First-principles data

Calculations on a single Ru adatom at a close-packed step of Pt(100) with r2SCAN+rVV10 (remark: this method missed its lab check on metal adatoms; the program warned about an electronic state) yield an adatom binding energy at the foot of the step, relative to the free atom (negative if bound) of -5.906 eV.
Calculations on a single Fe adatom at a B step (with a triangular microfacet) of Pd(111) with r2SCAN+rVV10 (remark: this method missed its lab check on metal adatoms; the adatom is metastable, as it's lower once it enters or rearranges the surface; the slab's magnetism may be an artefact) yield an adatom binding energy at the foot of the step, relative to the free atom (negative if bound) of -5.070 eV.
Calculations on an isolated Nb adatom at the A step of stepped Al(111) (square microfacet) with RPBE (remark: the same calculation in r2SCAN+rVV10 missed its lab check on metal adatoms; the adatom is metastable, as it's lower once it enters or rearranges the surface; functionals disagree on its spin) yield an adatom binding energy at the foot of the step, relative to the free atom (negative if bound) of -4.946 eV.